DFT results

Compound	Symmetry	Case	Theory	Valence band maximum below the vacuum level [eV]
monoclinic Ga3Al2N2P3	Cm, no. 8	(010) slab, thickness t = 7.1 Å	DFT-PBEsol	5.55